Calculated properties

PbHg3ZnTe5 in R3m by r2SCAN -> average volume per atom 36 Å³/atom
LuSbI6 in C2 by rVV10 -> average electron effective mass 0.82 m0
Sn3TeSe5 in R3, +1.5% biaxial strain parallel to (0001), zero out-of-plane strain by r2SCAN+rVV10 -> strain energy 4.973 meV/atom, mean in-plane stress (negative in compression) 1.864 GPa
AgScS2 in P-421m by PET-MAD-S 1.6 (machine-learned potential) -> single-crystal elastic constant C44 37.73 GPa, largest normal-mode wavenumber at the simulation cell's Brillouin-zone center 309.2 cm-1, isotropic Poisson ratio (VRH) 0.281, polycrystalline longitudinal elastic wave velocity v_l 5.060 km s⁻¹, polycrystalline transverse sound velocity 2.791 km s⁻¹, elastic-constant Debye temperature T_D 344.8 K
GaIn3PSb3 in R3m, at a pressure of 1.5 GPa by r2SCAN -> volume change -2.781 %
CsSrBiBr6 in P312 by PBEsol -> Hill shear modulus 3.12 GPa, VRH-averaged elastic modulus E 8.40 GPa, single-crystal elastic constant C11 18.44 GPa, single-crystal elastic constant C12 12.09 GPa, single-crystal elastic constant C13 7.14 GPa
Ag2TeCl6 in R-3 by r2SCAN (remark: doubtful: it includes the strain energy of another functional's geometry) -> E_form -0.7 eV/atom
PtTiS2Se2 in P-3m1 by rev-vdW-DF2 -> average volume per atom 21 Å³/atom
La3ScS4 in Cmmm, on the lattice of La3YS4 by MS-B86bl -> N(E) within ~0.2 eV of E_F 0.558 states/eV per atom
Be4Se3O in P-43m, [110] axis strained uniaxially by -1% by LDA -> computed band gap 1.4 eV
TlCs2Cl3 in Immm, +1.5% biaxial strain parallel to (001), zero out-of-plane strain by PBEsol -> lowest zone-center optical phonon frequency (negative if imaginary) -56.40 cm-1
Zn2HgCdS4 in P-42m by SOGGA -> average volume per atom 22 Å³/atom
FeN2 in Pnnm, using the RuN2 cell parameters by PBEsol+DMFT -> max. long-lived d moment (PM state) 2.378 Bohr magnetons, largest instantaneous d-shell magnetic moment 2.754 Bohr magnetons
TaSe2 in R-3m, -0.75% uniaxial strain along [11-20] by HSE06+D3(BJ) -> N(E) within ~0.2 eV of E_F 0.405 states/eV per atom, mean magnitude of the group velocity on the Fermi surface 6.639 10⁵ m/s, strain energy 0.521 meV/atom, uniaxial stress (+ tensile, − compressive) -1.087 GPa
CaRu2GeAs in I4mm, +0.5% biaxial strain in the (100) plane by PBEsol -> average volume per atom 18 Å³/atom
Sn2La4Ca2CN in I4/mmm by vdW-DF -> N(E) within ~0.4 eV of E_F 0.362 states/eV per atom, largest normal-mode wavenumber at the simulation cell's Brillouin-zone center 389.8 cm-1
InLiTe2 in P3m1 by r2SCAN+rVV10 -> E_form -0.6 eV/atom
Zr2CO in R-3m, [0001] axis strained uniaxially by -1% by r2SCAN -> average volume per atom 13 Å³/atom
RbAlPH in P63mc by rev-vdW-DF2 (remark: without LO-TO splitting) -> highest-frequency Γ mode without LO–TO splitting 1656 cm-1
HgYCsF6 in P312, [0001] axis strained uniaxially by -1% by r2SCAN -> average volume per atom 22 Å³/atom
Sr2SBr2 in R-3m by vdW-DF-cx -> average electron effective mass 0.73 m0
ordered CuS0.5Te0.5 in P-4m2 by r2SCAN -> N(E) within ~0.2 eV of E_F 0.596 states/eV per atom, mean magnitude of the group velocity on the Fermi surface 4.872 10⁵ m/s, directionally averaged bare plasma frequency 4.735 eV, Drude ħω_p (ab-plane component) 5.247 eV, intraband plasma frequency ω_p (E ∥ c) 3.493 eV, direction-averaged ρλ 13.42 10⁻¹⁶ Ω m²
AlB2PAs2 in Imm2, [010] axis strained uniaxially by -2% by PBEsol -> lattice parameter a 3.510 Å, cell length b 10.32 Å, c 5.128 Å, density 4.102 g cm⁻³, ⟨d_NN⟩ 2.056 Å, shortest Al–neighbor distance in the first coordination shell 2.312 Å
L12 PdNi3 by PBEsol (remark: without LO-TO splitting) -> highest-frequency Γ mode without LO–TO splitting 277 cm-1